Calculated properties

| compound | symmetry | method | result |
|---|---|---|---|
| Ti₄Ni₄Ge₂PtSi | Pm, No. 6 | DFT (PBE) | average distance from Si to its 9 nearest neighbors 2.489 Å; average distance from Pt to its 9 nearest neighbors 2.580 Å |
| Zr₄PtPd₃Si₄ | Pm, No. 6 | DFT (PBE) | average distance from Si to its 9 nearest neighbors 2.682 Å |